{"compound": "amorphous InGaZnO4 cooled from the melt at 270 K/ps", "system": "In atom (with a share of the trapped electrons; neighbours O at 2.07, 2.20, 2.33 and 2.39 Å; nearest metal In at 2.76 Å; 3.21 Å from the defect) at interstitial H (charge -1; as a hydroxyl; nearest metals In at 2.5 Å, In at 2.5 Å, In at 2.8 Å, Zn at 2.8 Å and In at 3.0 Å)", "method": "r2SCAN meta-GGA", "remark": "a learned potential made the glass; metals trap two of the electrons, and in HSE06 such forms are almost never as stable as charge +1", "ns(defect) − ns(no defect) within the same atom's sphere": 0.16}